Computed values

TiNb5C2As2 (Amm2)
functional: r²SCAN
average distance from Ti to its 2 nearest neighbors: 2.083 Å